Simulation summary

When kaolinite Al₂Si₂O₅(OH)₄ is calculated with r2SCAN+rVV10, the Al 3p electron count per atom (filled states) is 0.7, the DOS-weighted average of E − E_VBM over occupied Al 3p states is -3.69 eV, the H 1s electron count per atom (filled states) is 0.3, the DOS-weighted average of E − E_VBM over occupied H 1s states is -5.56 eV, the Si 3p electron count per atom (filled states) is 0.9 and the DOS-weighted average of E − E_VBM over occupied Si 3p states is -5.09 eV.

We ran r²SCAN on Y2Ni5Cu5 in Pmmm and found that its Y 4d electron count per atom (filled states) is 2.2, its centre of gravity of the occupied Y 4d states with respect to the Fermi energy is -2.93 eV, its Ni 3d electron count per atom (filled states) is 8.9, its centre of gravity of the occupied Ni 3d states with respect to the Fermi energy is -1.65 eV, its Cu 3d electron count per atom (filled states) is 9.7 and its centre of gravity of the occupied Cu 3d states with respect to the Fermi energy is -3.36 eV.

When Hf2VFeAl2 in Amm2 is calculated with r²SCAN, the Al 3p electron count per atom (filled states) is 2.5 and the centre of gravity of the occupied Al 3p states with respect to the Fermi energy is -3.21 eV.

When Gd₅Bi₃ in P6₃/mcm is calculated with r2SCAN+rVV10, the Gd 5d electron count per atom (filled states) is 2.2, the centre of gravity of the occupied Gd 5d states with respect to the Fermi energy is -2.05 eV, the Gd 4f electron count per atom (filled states) is 7.0, the centre of gravity of the occupied Gd 4f states with respect to the Fermi energy is -5.97 eV, the Bi 6s electron count per atom (filled states) is 1.6 and the centre of gravity of the occupied Bi 6s states with respect to the Fermi energy is -11.45 eV.

When Ce₄CNH₂ in P2/m is calculated with r²SCAN, the Ce 5d electron count per atom (filled states) is 2.0, the centre of gravity of the occupied Ce 5d states with respect to the Fermi energy is -2.33 eV, the Ce 4f electron count per atom (filled states) is 1.1, the centre of gravity of the occupied Ce 4f states with respect to the Fermi energy is -0.62 eV, the C 2p electron count per atom (filled states) is 2.9 and the centre of gravity of the occupied C 2p states with respect to the Fermi energy is -2.03 eV.

When C₃₀H₂₂N₈O₂ in P1̄ is calculated with r2SCAN+rVV10, the N 2p electron count per atom (filled states) is 3.5 and the DOS-weighted average of E − E_VBM over occupied N 2p states is -3.60 eV.

We ran r²SCAN on CaLa₂PtAl₃Ge₂ in Amm2 and found that its La 5d electron count per atom (filled states) is 2.3, its centre of gravity of the occupied La 5d states with respect to the Fermi energy is -2.72 eV, its La 4f electron count per atom (filled states) is 0.2, its centre of gravity of the occupied La 4f states with respect to the Fermi energy is -2.03 eV, its Pt 5d electron count per atom (filled states) is 8.9 and its centre of gravity of the occupied Pt 5d states with respect to the Fermi energy is -4.13 eV.

We ran r²SCAN on MgNiAl₃ in P2₁/m and found that its Ni 3d electron count per atom (filled states) is 9.0, its centre of gravity of the occupied Ni 3d states with respect to the Fermi energy is -2.50 eV, its Al 3p electron count per atom (filled states) is 2.4 and its centre of gravity of the occupied Al 3p states with respect to the Fermi energy is -3.73 eV.

We ran r²SCAN on BaAl(BO3)F2 in P63/m and found that its O 2p electron count per atom (filled states) is 5.1, its DOS-weighted average of E − E_VBM over occupied O 2p states is -2.09 eV, its F 2p electron count per atom (filled states) is 5.7 and its DOS-weighted average of E − E_VBM over occupied F 2p states is -2.72 eV.

When InMoSbO₆ in P4₂nm is calculated with r²SCAN, the In 5s electron count per atom (filled states) is 0.5, the DOS-weighted average of E − E_VBM over occupied In 5s states is -7.29 eV, the In 5p electron count per atom (filled states) is 0.7, the DOS-weighted average of E − E_VBM over occupied In 5p states is -5.77 eV, the Mo 4d electron count per atom (filled states) is 3.7 and the DOS-weighted average of E − E_VBM over occupied Mo 4d states is -3.93 eV.

We ran r²SCAN on Ti₄N₃ in I4/mmm and found that its Ti 3d electron count per atom (filled states) is 2.6, its centre of gravity of the occupied Ti 3d states with respect to the Fermi energy is -2.93 eV, its N 2p electron count per atom (filled states) is 4.2 and its centre of gravity of the occupied N 2p states with respect to the Fermi energy is -5.40 eV.

When Ta₁₄Al in P4₂/mnm is calculated with r²SCAN, the Ta 5d electron count per atom (filled states) is 4.0, the centre of gravity of the occupied Ta 5d states with respect to the Fermi energy is -1.84 eV, the Al 3p electron count per atom (filled states) is 2.4 and the centre of gravity of the occupied Al 3p states with respect to the Fermi energy is -2.88 eV.

When BaV2O6 in C222 is calculated with r²SCAN, the Ba 5p electron count per atom (filled states) is 6.0, the DOS-weighted average of E − E_VBM over occupied Ba 5p states is -9.82 eV, the V 3d electron count per atom (filled states) is 2.9, the DOS-weighted average of E − E_VBM over occupied V 3d states is -2.93 eV, the O 2p electron count per atom (filled states) is 4.8 and the DOS-weighted average of E − E_VBM over occupied O 2p states is -1.90 eV.

When C₁₂H₉Cl₃INO in P1̄ is calculated with r2SCAN+rVV10, the C 2p electron count per atom (filled states) is 2.7, the DOS-weighted average of E − E_VBM over occupied C 2p states is -5.17 eV, the H 1s electron count per atom (filled states) is 0.6, the DOS-weighted average of E − E_VBM over occupied H 1s states is -6.51 eV, the O 2p electron count per atom (filled states) is 4.7 and the DOS-weighted average of E − E_VBM over occupied O 2p states is -5.16 eV.

We ran r2SCAN+rVV10 on NaScSn₂Cl₈ in P2/m and found that its Sc 3d electron count per atom (filled states) is 1.5, its Sn 5s electron count per atom (filled states) is 1.9, its DOS-weighted average of E − E_VBM over occupied Sn 5s states is -4.58 eV, its Sn 5p electron count per atom (filled states) is 1.3, its Cl 3p electron count per atom (filled states) is 5.5 and its DOS-weighted average of E − E_VBM over occupied Cl 3p states is -2.67 eV.

When Na₂ZnP₂O₇ (sodium zinc diphosphate) in P4₂/mnm is calculated with r²SCAN, the Zn 3d electron count per atom (filled states) is 9.9, the DOS-weighted average of E − E_VBM over occupied Zn 3d states is -3.86 eV, the P 3p electron count per atom (filled states) is 1.1, the DOS-weighted average of E − E_VBM over occupied P 3p states is -5.25 eV, the O 2p electron count per atom (filled states) is 5.1 and the DOS-weighted average of E − E_VBM over occupied O 2p states is -2.95 eV.

When LuO(OH) (lutetium oxyhydroxide) in P2₁/m is calculated with r²SCAN, the H 1s electron count per atom (filled states) is 0.3 and the DOS-weighted average of E − E_VBM over occupied H 1s states is -6.24 eV.

We ran r²SCAN on Tl2VTe3O12 in R-3m and found that its Te 5s electron count per atom (filled states) is 0.7, its DOS-weighted average of E − E_VBM over occupied Te 5s states is -11.41 eV, its Te 5p electron count per atom (filled states) is 1.2, its DOS-weighted average of E − E_VBM over occupied Te 5p states is -7.33 eV, its O 2p electron count per atom (filled states) is 4.9 and its DOS-weighted average of E − E_VBM over occupied O 2p states is -4.04 eV.

We ran r²SCAN on NaLi₂AlF₆ in R3 and found that its Al 3p electron count per atom (filled states) is 0.5, its DOS-weighted average of E − E_VBM over occupied Al 3p states is -2.67 eV, its F 2p electron count per atom (filled states) is 5.7 and its DOS-weighted average of E − E_VBM over occupied F 2p states is -1.33 eV.

We ran r2SCAN+rVV10 on C₁₂H₈CdN₂O₄S in P4̄2₁m and found that its C 2p electron count per atom (filled states) is 2.7, its DOS-weighted average of E − E_VBM over occupied C 2p states is -5.19 eV, its O 2p electron count per atom (filled states) is 5.0, its DOS-weighted average of E − E_VBM over occupied O 2p states is -2.82 eV, its S 3p electron count per atom (filled states) is 1.2 and its DOS-weighted average of E − E_VBM over occupied S 3p states is -6.01 eV.

When Sc₄PdAu₂Zn in R3̄m is calculated with r²SCAN, the Sc 3d electron count per atom (filled states) is 1.9, the centre of gravity of the occupied Sc 3d states with respect to the Fermi energy is -2.21 eV, the Pd 4d electron count per atom (filled states) is 9.3, the centre of gravity of the occupied Pd 4d states with respect to the Fermi energy is -3.50 eV, the Au 5d electron count per atom (filled states) is 9.6 and the centre of gravity of the occupied Au 5d states with respect to the Fermi energy is -5.35 eV.

When Rb₂YF₅ in Pnma is calculated with r²SCAN, the Rb 4p electron count per atom (filled states) is 6.0, the DOS-weighted average of E − E_VBM over occupied Rb 4p states is -6.70 eV, the Y 4d electron count per atom (filled states) is 1.0, the DOS-weighted average of E − E_VBM over occupied Y 4d states is -1.69 eV, the F 2p electron count per atom (filled states) is 5.7 and the DOS-weighted average of E − E_VBM over occupied F 2p states is -0.90 eV.

When CrAsTe in Pca2₁ is calculated with r²SCAN, the Cr 3d electron count per atom (filled states) is 4.8, the DOS-weighted average of E − E_VBM over occupied Cr 3d states is -1.77 eV, the As 4s electron count per atom (filled states) is 1.7, the DOS-weighted average of E − E_VBM over occupied As 4s states is -10.29 eV, the As 4p electron count per atom (filled states) is 3.7 and the DOS-weighted average of E − E_VBM over occupied As 4p states is -2.39 eV.

We ran r²SCAN on YbTaH7 in P21/m and found that its H 1s electron count per atom (filled states) is 1.1 and its centre of gravity of the occupied H 1s states with respect to the Fermi energy is -5.27 eV.

When Ba₄BiSbN in I4mm is calculated with r2SCAN+rVV10, the Sb 5s electron count per atom (filled states) is 1.8, the centre of gravity of the occupied Sb 5s states with respect to the Fermi energy is -7.58 eV, the Sb 5p electron count per atom (filled states) is 4.8, the centre of gravity of the occupied Sb 5p states with respect to the Fermi energy is -0.72 eV, the N 2p electron count per atom (filled states) is 4.5 and the centre of gravity of the occupied N 2p states with respect to the Fermi energy is -1.50 eV.

We ran r2SCAN+rVV10 on K₃Tl₂PaSe₆ in C2/m and found that its Pa 5f electron count per atom (filled states) is 1.6, its centre of gravity of the occupied Pa 5f states with respect to the Fermi energy is -1.48 eV, its Se 4p electron count per atom (filled states) is 4.6 and its centre of gravity of the occupied Se 4p states with respect to the Fermi energy is -1.99 eV.

When SrPbGeS₄ in P2₁/m is calculated with r2SCAN+rVV10, the Pb 6s electron count per atom (filled states) is 2.0, the DOS-weighted average of E − E_VBM over occupied Pb 6s states is -6.92 eV, the Pb 6p electron count per atom (filled states) is 1.4, the Ge 4s electron count per atom (filled states) is 1.2, the DOS-weighted average of E − E_VBM over occupied Ge 4s states is -9.97 eV and the Ge 4p electron count per atom (filled states) is 2.3.

We ran r2SCAN+rVV10 on Cs₂UO₂Cl₄ (cesium uranyl tetrachloride) in C2/m and found that its O 2p electron count per atom (filled states) is 4.4, its DOS-weighted average of E − E_VBM over occupied O 2p states is -2.47 eV, its Cl 3p electron count per atom (filled states) is 5.5 and its DOS-weighted average of E − E_VBM over occupied Cl 3p states is -1.00 eV.

We ran r²SCAN on HfNbB₄ in P6/mmm and found that its Hf 5d electron count per atom (filled states) is 3.0, its centre of gravity of the occupied Hf 5d states with respect to the Fermi energy is -4.71 eV, its Nb 4d electron count per atom (filled states) is 4.1, its centre of gravity of the occupied Nb 4d states with respect to the Fermi energy is -4.49 eV, its B 2p electron count per atom (filled states) is 2.5 and its centre of gravity of the occupied B 2p states with respect to the Fermi energy is -5.92 eV.

We ran r²SCAN on Mn₄Au₂CN in P3̄m1 and found that its Mn 3d electron count per atom (filled states) is 5.5, its centre of gravity of the occupied Mn 3d states with respect to the Fermi energy is -3.28 eV, its Au 5d electron count per atom (filled states) is 9.7, its centre of gravity of the occupied Au 5d states with respect to the Fermi energy is -4.89 eV, its C 2p electron count per atom (filled states) is 3.6 and its centre of gravity of the occupied C 2p states with respect to the Fermi energy is -4.33 eV.

We ran r²SCAN on K₃Ca₂SbO₆ in C2/m and found that its O 2p electron count per atom (filled states) is 5.2 and its DOS-weighted average of E − E_VBM over occupied O 2p states is -1.18 eV.

When Na₂Ba₆Mn₂Ru₂O₁₇ in P6₃/mmc is calculated with r2SCAN+U, the Ba 5p electron count per atom (filled states) is 5.9, the DOS-weighted average of E − E_VBM over occupied Ba 5p states is -11.54 eV, the Mn 3d electron count per atom (filled states) is 4.8, the DOS-weighted average of E − E_VBM over occupied Mn 3d states is -4.77 eV, the Ru 4d electron count per atom (filled states) is 5.6 and the DOS-weighted average of E − E_VBM over occupied Ru 4d states is -4.13 eV.